PBEsol+D3(BJ) gives a mercury substitutional on silver in AgBr2I (C2/m) (sublattice concentration 1/8) (remark: doubtful: it relaxed to a cell whose proportions differ from the given one's by over 8%) a ΔE_sub of -0.42 eV.
r2SCAN+rVV10 gives an antimony substitutional on selenium (site 2 of 3) in alpha-As2Se3 (sublattice concentration 1/24) (remark: doubtful: it includes the strain energy of another functional's geometry) a ΔE_sub of 1.19 eV.
DFT-PBEsol predicts that Co substituting for Mn in VMnAl2 (P4/mmm) (1 in 8) has a ΔE_sub of -0.33 eV.
AM05 gives an indium substitutional on gallium in Al2GaN5Sc2 (R-3m) (sublattice concentration 1/4) (remark: doubtful: it includes the strain energy of another functional's geometry) a ΔE_sub of 1.50 eV.
MACE-MPA-0 (machine-learned potential) gives a nitrogen substitutional on oxygen (site 3 of 3) in beta-Li3O4P (Pmn21) (sublattice concentration 1/16) a ΔE_sub of 5.32 eV.
r2SCAN+D3(BJ) predicts that a gallium substitutional on zinc in RhRuSnZn (F-43m) (sublattice concentration 1/8) (remark: doubtful: it includes the strain energy of another functional's geometry) has a ΔE_sub of -0.45 eV.
TPSS gives Rh substituting for Te (3-fold site) in GeAs2Te4 (R-3m) (1 in 16) (remark: doubtful: it includes the strain energy of another functional's geometry) a ΔE_sub of 0.05 eV.
PET-OMat-S (machine-learned potential) predicts that a platinum substitutional on cobalt (next to 7 Si) in Co5Ru3Si8 (R3) (sublattice concentration 1/10) has a ΔE_sub of 0.16 eV.
r2SCAN+D3(BJ) predicts that an antimony substitutional on tellurium in BaF4H2O2Te (Pmn21) (sublattice concentration 1/4) (remark: doubtful: it includes the strain energy of another functional's geometry) has a ΔE_sub of -0.23 eV.
DFT (r2SCAN) gives In substituting for Cd (next to 3 S and 1 Te) in MgCd2STe2 (P3m1) (1 in 8) a ΔE_sub of 0.75 eV.
PET-OMat-S (machine-learned potential) gives an arsenic substitutional on phosphorus in BaO8P2Si (C2/m) (sublattice concentration 1/8) a ΔE_sub of 4.21 eV.
hybrid DFT (HSE06) predicts that a mercury substitutional on gallium (site 1 of 2) in Al4As7Ga3 (I-4m2) (sublattice concentration 1/6) (remark: doubtful: it includes the strain energy of another functional's geometry) has a ΔE_sub of 1.90 eV.
PET-OMat-S+D3(BJ) (machine-learned potential) predicts that an aluminum substitutional on nitrogen in CN (Pnnm) (sublattice concentration 1/16) has a ΔE_sub of 4.25 eV.
DFT-PBEsol gives a germanium substitutional on phosphorus (site 2 of 2) in Al5GaP3Sb3 (Pmm2) (sublattice concentration 1/6) a ΔE_sub of 1.58 eV.
r2SCAN+rVV10 gives Si substituting for As (9-fold site) in ScRh6As4 (P-6m2) (1 in 12) a ΔE_sub of -1.15 eV.
DFT (r2SCAN) predicts that a silicon substitutional on carbon in CHf2Mg (R3m) (sublattice concentration 1/7) has a ΔE_sub of 2.68 eV.
DFT-PBEsol predicts that an iodine substitutional on sulfur (site 3 of 3) in AgLa3S7Sn (P63) (sublattice concentration 1/28) has a ΔE_sub of 1.63 eV.
SOGGA gives a platinum substitutional on gold (10-fold site) in Au2CuSn (R3m) (sublattice concentration 1/16) (remark: doubtful: it includes the strain energy of another functional's geometry) a ΔE_sub of -0.40 eV.
PET-OMat-S (machine-learned potential) gives Al substituting for Zn (12-fold site) in Zr3Zn3N (Fd-3m) (1 in 12) a ΔE_sub of -0.40 eV.
DFT (LDA) gives a sulfur substitutional on chlorine in ClF6K (R-3) (sublattice concentration 1/4) (remark: doubtful: it includes the strain energy of another functional's geometry) a ΔE_sub of -4.81 eV.
hybrid DFT (HSE06) predicts that Br substituting for Se in Ag2InGaSe2Te2 (C2) (1 in 8) has a ΔE_sub of 0.90 eV.
HSE06+D3(BJ) gives a copper substitutional on tin (site 2 of 5) in O8Sn7Zn (Amm2) (sublattice concentration 1/14) (remark: doubtful: it includes the strain energy of another functional's geometry) a ΔE_sub of 1.91 eV.
r2SCAN+D3(BJ) gives a copper substitutional on zinc (site 2 of 2) in BiO6ScZn2 (R3) (sublattice concentration 1/8) (remark: doubtful: it includes the strain energy of another functional's geometry) a ΔE_sub of 2.49 eV.
hybrid DFT (HSE06) gives a cadmium substitutional on mercury in GeHgI6K2 (R3) (sublattice concentration 1/4) (remark: doubtful: it includes the strain energy of another functional's geometry) a ΔE_sub of -0.52 eV.
hybrid DFT (HSE06) predicts that a germanium substitutional on indium (site 2 of 2) in monoclinic InO4V (C2/m) (sublattice concentration 1/4) has a ΔE_sub of 1.95 eV.
BEEF-vdW gives a gallium substitutional on copper in Al2CuNiPt2Ti2 (P-4m2) (sublattice concentration 1/4) (remark: doubtful: it includes the strain energy of another functional's geometry) a ΔE_sub of 0.29 eV.
DFT (r2SCAN) predicts that a ruthenium substitutional on magnesium in geikielite (MgO3Ti) (R-3) (sublattice concentration 1/8) has a ΔE_sub of 5.47 eV.
optB88-vdW predicts that Hf substituting for Fe in FeSi (Pm-3m) (1 in 16) (remark: doubtful: it includes the strain energy of another functional's geometry) has a ΔE_sub of 3.18 eV.
r2SCAN+rVV10 predicts that a boron substitutional on oxygen in cubic perovskite FeO3Sr (Pm-3m) (sublattice concentration 1/24) (remark: doubtful: it includes the strain energy of another functional's geometry) has a ΔE_sub of -0.10 eV.
hybrid DFT (HSE06) predicts that N substituting for O (site 3 of 3) in LiRuPb2O6 (P21/c) (1 in 24) (remark: doubtful: it includes the strain energy of another functional's geometry) has a ΔE_sub of 3.24 eV.
DFT-PBEsol predicts that Bi substituting for Zr in Al4Zr2C5 (R-3m) (1 in 6) has a ΔE_sub of 6.89 eV.
DFT-PBEsol predicts that Zn substituting for Mg (site 3 of 3) in Mg5In (C2/m) (1 in 45) has a ΔE_sub of 0.13 eV.